Simulation summary

* wurtzite ZnO doped with 8.33% Be on the cation sites, (0001) film, -3% biaxial strain, one Zn44Be4O48 SQS, single-domain: DFT-r2SCAN (remark: not checked against measurements) piezoelectric tensor element e33 0.88 C/m2, piezoelectric tensor element e31 -0.84 C/m2, piezoelectric tensor element e15 -0.62 C/m2, piezoelectric stress constant e31,f of a clamped thin film -1.21 C/m2
* Al–Ce co-doped polar o-phase ZrO2 (Pca2_1) with Al on 6.25% and Ce on 3.12% of cation sites, compensated by vacancies on 1.56% of O sites, unstressed, one Zr29Al2CeO63 special quasi-random structure, single-domain, long axis labelled 1, positive 3 along the polarization relative to the fluorite parent phase: DFT (LDA) (remark: not checked against measurements) piezoelectric tensor element e33 -2.04 C/m2, piezoelectric tensor element e31 -0.80 C/m2, piezoelectric tensor element e32 -1.80 C/m2, piezoelectric tensor element e15 -0.09 C/m2, piezoelectric tensor element e24 0.88 C/m2
* Pca2₁ HfO2 with 3.12% Ca on cation sites, compensated by vacancies on 1.56% of O sites, film orientation (111), biaxial strain 0%, alloy model: one Hf31CaO63 SQS, domain state: single, tensor axes: 1 = long axis, 3 = P direction from the fluorite reference: r²SCAN+rVV10 (remark: not checked against measurements) piezoelectric tensor element e33 -1.30 C/m2, piezoelectric tensor element e31 -1.36 C/m2, piezoelectric tensor element e32 -1.43 C/m2, piezoelectric tensor element e15 -0.20 C/m2, piezoelectric tensor element e24 0.58 C/m2
* Pca2₁ HfO2 with 3.12% Ba on cation sites, compensated by vacancies on 1.56% of O sites, film orientation (001), biaxial strain -2%, alloy model: one Hf31BaO63 SQS, domain state: single, tensor axes: 1 = long axis, 3 = P direction from the fluorite reference: r²SCAN+rVV10 (remark: not checked against measurements) piezoelectric tensor element e33 -0.89 C/m2, piezoelectric tensor element e31 -0.92 C/m2, piezoelectric tensor element e32 -1.63 C/m2, piezoelectric tensor element e15 -0.06 C/m2, piezoelectric tensor element e24 0.68 C/m2
* wurtzite GaN alloyed with Mg and Zr at 16.7% and 16.7% of the cation sites, respectively, fully relaxed, single Ga32Mg8Zr8N48 SQS, single domain: DFT-PBEsol (remark: not checked against measurements) piezoelectric tensor element e33 1.79 C/m2, piezoelectric tensor element e31 -0.51 C/m2, piezoelectric tensor element e15 -0.29 C/m2, piezoelectric stress constant e31,f of a clamped thin film -1.35 C/m2
* wurtzite AlN alloyed with Mg and Ti at 8.33% and 8.33% of the cation sites, respectively, (0001) film, +3% biaxial strain, one Al40Mg4Ti4N48 SQS, single-domain: DFT-r2SCAN (remark: not checked against measurements) piezoelectric tensor element e33 2.61 C/m2, piezoelectric tensor element e31 -0.41 C/m2, piezoelectric tensor element e15 -0.06 C/m2, piezoelectric stress constant e31,f of a clamped thin film -1.71 C/m2
* wurtzite GaN alloyed with Li and P at 12.5% and 12.5% of the cation sites, respectively, fully relaxed, single Ga36Li6P6N48 SQS, single domain: DFT-PBEsol (remark: not checked against measurements) piezoelectric tensor element e33 0.34 C/m2, piezoelectric tensor element e31 -0.34 C/m2, piezoelectric tensor element e15 -0.24 C/m2, piezoelectric stress constant e31,f of a clamped thin film -0.43 C/m2
* wurtzite AlN alloyed with Ca and Ti at 4.17% and 4.17% of the cation sites, respectively, fully relaxed, single Al44Ca2Ti2N48 SQS, single domain: r²SCAN+rVV10 (remark: not checked against measurements) piezoelectric tensor element e33 1.62 C/m2, piezoelectric tensor element e31 -0.58 C/m2, piezoelectric tensor element e15 -0.31 C/m2, piezoelectric stress constant e31,f of a clamped thin film -1.14 C/m2
* polar orthorhombic (Pca21) ZrO2 with Ge on 3.12% of the cation sites and Ti on 3.12% of the cation sites, stress-free, one quasi-random Zr30GeTiO64 cell, single domain, axis 1 the long one and 3 along the polarization as counted from fluorite: DFT (LDA) (remark: not checked against measurements) piezoelectric tensor element e33 -2.02 C/m2, piezoelectric tensor element e31 -1.88 C/m2, piezoelectric tensor element e32 -2.07 C/m2, piezoelectric tensor element e15 -0.33 C/m2, piezoelectric tensor element e24 0.94 C/m2
* wurtzite GaN doped with 16.7% Y on the cation sites, (0001) film, +2% biaxial strain, one Ga40Y8N48 SQS, single-domain: DFT-r2SCAN (remark: not checked against measurements) piezoelectric tensor element e33 1.67 C/m2, piezoelectric tensor element e31 -0.39 C/m2, piezoelectric tensor element e15 -0.20 C/m2, piezoelectric stress constant e31,f of a clamped thin film -1.05 C/m2
* Pca2₁ Hf0.5Zr0.5O2 with 6.25% Y on cation sites, compensated by vacancies on 1.56% of O sites, film orientation (001), biaxial strain -1%, alloy model: one Hf15Zr15Y2O63 SQS, domain state: single, tensor axes: 1 = long axis, 3 = P direction from the fluorite reference: r²SCAN+rVV10 (remark: not checked against measurements) piezoelectric tensor element e33 -1.16 C/m2, piezoelectric tensor element e31 -0.88 C/m2, piezoelectric tensor element e32 -1.59 C/m2, piezoelectric tensor element e15 -0.08 C/m2, piezoelectric tensor element e24 0.72 C/m2
* wurtzite GaN doped with 25% Sc on the cation sites, (0001) film, -1% biaxial strain, one Ga36Sc12N48 SQS, single-domain: DFT-r2SCAN (remark: not checked against measurements) piezoelectric tensor element e33 1.16 C/m2, piezoelectric tensor element e31 -0.55 C/m2, piezoelectric tensor element e15 -0.31 C/m2, piezoelectric stress constant e31,f of a clamped thin film -1.04 C/m2
* Pca2₁ HfO2 with 6.25% Y on cation sites, compensated by vacancies on 1.56% of O sites, film orientation (111), biaxial strain -3%, alloy model: one Hf30Y2O63 SQS, domain state: single, tensor axes: 1 = long axis, 3 = P direction from the fluorite reference: r²SCAN+rVV10 (remark: not checked against measurements) piezoelectric tensor element e33 -1.99 C/m2, piezoelectric tensor element e31 -0.78 C/m2, piezoelectric tensor element e32 -1.61 C/m2, piezoelectric tensor element e15 -0.04 C/m2, piezoelectric tensor element e24 0.76 C/m2
* wurtzite AlN alloyed with Ga and Lu at 4.17% and 4.17% of the cation sites, respectively, fully relaxed, single Al44Ga2Lu2N48 SQS, single domain: DFT-r2SCAN (remark: not checked against measurements) piezoelectric tensor element e33 1.49 C/m2, piezoelectric tensor element e31 -0.58 C/m2, piezoelectric tensor element e15 -0.31 C/m2, piezoelectric stress constant e31,f of a clamped thin film -1.04 C/m2
* wurtzite AlN alloyed with Mg and Hf at 8.33% and 8.33% of the cation sites, respectively, (0001) film, -1% biaxial strain, one Al40Mg4Hf4N48 SQS, single-domain: DFT (LDA) (remark: not checked against measurements) piezoelectric tensor element e33 1.83 C/m2, piezoelectric tensor element e31 -0.77 C/m2, piezoelectric tensor element e15 -0.42 C/m2, piezoelectric stress constant e31,f of a clamped thin film -1.48 C/m2
* wurtzite GaN alloyed with Sr and Ge at 25% and 25% of the cation sites, respectively, fully relaxed, single Ga24Sr12Ge12N48 SQS, single domain: DFT-HSE06 (remark: not checked against measurements) piezoelectric tensor element e33 0.82 C/m2, piezoelectric tensor element e31 -0.07 C/m2, piezoelectric tensor element e15 -0.10 C/m2, piezoelectric stress constant e31,f of a clamped thin film -0.35 C/m2
* Pca2₁ HfO2 with 3.12% Cd on cation sites, compensated by vacancies on 1.56% of O sites, unstressed, one Hf31CdO63 special quasi-random structure, single-domain, long axis labelled 1, positive 3 along the polarization relative to the fluorite parent phase: DFT-HSE06 (remark: not checked against measurements) piezoelectric tensor element e33 -1.14 C/m2, piezoelectric tensor element e31 -1.66 C/m2, piezoelectric tensor element e32 -1.38 C/m2, piezoelectric tensor element e15 -0.26 C/m2, piezoelectric tensor element e24 0.50 C/m2
* Pca2₁ ZrO2 with 12.5% In on cation sites, compensated by vacancies on 3.12% of O sites, unstressed, one Zr28In4O62 special quasi-random structure, single-domain, long axis labelled 1, positive 3 along the polarization relative to the fluorite parent phase: r²SCAN+rVV10 (remark: not checked against measurements) piezoelectric tensor element e33 -1.43 C/m2, piezoelectric tensor element e31 -1.45 C/m2, piezoelectric tensor element e32 -1.57 C/m2, piezoelectric tensor element e15 -0.12 C/m2, piezoelectric tensor element e24 0.66 C/m2
* HfO2 (polar orthorhombic, No. 29) doped with Ca and Nb on 3.12% and 6.25% of the cation sites respectively, unstressed, one Hf29Nb2CaO64 special quasi-random structure, single-domain, long axis labelled 1, positive 3 along the polarization relative to the fluorite parent phase: DFT-PBEsol (remark: not checked against measurements) piezoelectric tensor element e33 -1.30 C/m2, piezoelectric tensor element e31 -1.66 C/m2, piezoelectric tensor element e32 -1.44 C/m2, piezoelectric tensor element e15 -0.22 C/m2, piezoelectric tensor element e24 0.73 C/m2
* wurtzite AlN:C,O (2.08% C and 2.08% O on an anion-site basis), no external stress, supercell composition Al48CN46O, one polar domain: r²SCAN+rVV10 (remark: not checked against measurements) piezoelectric tensor element e33 1.36 C/m2, piezoelectric tensor element e31 -0.62 C/m2, piezoelectric tensor element e15 -0.30 C/m2, piezoelectric stress constant e31,f of a clamped thin film -1.01 C/m2
* polar o-phase of ZrO2 (Pca2_1) with Sn substituting 3.12% of the cations and 3.12% of the O sites left vacant without charge compensation, unstressed, one Zr31SnO62 special quasi-random structure, single-domain, long axis labelled 1, positive 3 along the polarization relative to the fluorite parent phase: DFT (LDA) (remark: not checked against measurements) piezoelectric tensor element e33 -2.02 C/m2, piezoelectric tensor element e31 -1.39 C/m2, piezoelectric tensor element e32 -2.08 C/m2, piezoelectric tensor element e15 -0.24 C/m2, piezoelectric tensor element e24 0.76 C/m2
* polar orthorhombic (Pca21) HfO2, (011) film at +3% biaxial strain, single domain, axis 1 the long one and 3 along the polarization as counted from fluorite: DFT-PBEsol (remark: not checked against measurements) piezoelectric tensor element e33 -2.04 C/m2, piezoelectric tensor element e31 -4.10 C/m2, piezoelectric tensor element e32 -2.17 C/m2, piezoelectric tensor element e15 -0.76 C/m2, piezoelectric tensor element e24 0.52 C/m2
* wurtzite AlN alloyed with Ca and Si at 16.7% and 16.7% of the cation sites, respectively, (0001) film, 0% biaxial strain, one Al32Ca8Si8N48 SQS, single-domain: DFT-PBEsol (remark: not checked against measurements) piezoelectric tensor element e33 1.19 C/m2, piezoelectric tensor element e31 -0.60 C/m2, piezoelectric tensor element e15 -0.38 C/m2, piezoelectric stress constant e31,f of a clamped thin film -1.04 C/m2
* wurtzite AlN doped with 8.33% Nd on the cation sites, fully relaxed, single Al44Nd4N48 SQS, single domain: DFT-HSE06 (remark: not checked against measurements) piezoelectric tensor element e33 1.55 C/m2, piezoelectric tensor element e31 -0.62 C/m2, piezoelectric tensor element e15 -0.38 C/m2, piezoelectric stress constant e31,f of a clamped thin film -1.14 C/m2